Formula, Symmetry, Theory, G-modulus [GPa], Elastic modulus (E) [GPa]
potassium azide (KN3), Pa-3, r2SCAN+rVV10, 4.7, 13
Ce3Nd2O9, I-4m2, r2SCAN, 62, 163
KBaTiTaO6, R3m, r2SCAN, 51, 134
YPd2In, P63/mmc, r2SCAN, 35, 93
Dy4TiS6, C2/m, r2SCAN, 47, 116
TaNiSi, Pnma, r2SCAN, 108, 281
Th5Si4Te3, R3m, r2SCAN, 42, 108
MgThN2, R-3m, r2SCAN, 45, 120
NaAlSiS4, I-4, r2SCAN, 15.9, 40.5
Rb2NiF5, P4/mmm, r2SCAN+U, 16, 41
scheelite-type bismuth arsenate, -, r2SCAN, 43, 117
Li3(N3)2Cl, C2/m, r2SCAN+rVV10, 13.9, 37.2
La2InGe2, P4/mbm, r2SCAN, 35, 88
NbNi4Ga3, Im-3m, r2SCAN, 52, 143
Nd2VO4(PO4), Pc, r2SCAN, 53, 139
Mn8Be3B6, Cmmm, r2SCAN, 145.4, 335
LiNi2Ga3, P6/mmm, r2SCAN, 47, 122
K2Zn(CO3)2, C2/m, r2SCAN, 16, 44
CaTiSiO5, C2/c, r2SCAN, 76, 191
Na2InReO6, P21/c, r2SCAN, 70, 175
CsCl-type LiPb, -, r2SCAN, 11, 29
Tm6UO12, R-3, r2SCAN, 66, 175
ThSiTe, I4/mmm, r2SCAN, 44, 111
LaRu2P2, I4/mmm, r2SCAN, 69, 174
ScMnB2, Pnma, r2SCAN, 140.2, 321
Li4O(O2), C2/m, r2SCAN, 50, 124
Si3O4NF, Cm, r2SCAN, 41, 100
Ra2DyBiO6, Fm-3m, r2SCAN, 78, 194
LiTi3N4, Cmmm, r2SCAN, 192.4, 457
YTiSi, P4/nmm, r2SCAN, 60.8, 150
Na2SiTe4, P-1, r2SCAN+rVV10, 4.2, 11.2
lithium bismuthate (LiBiO3), Pnma, r2SCAN, 69, 169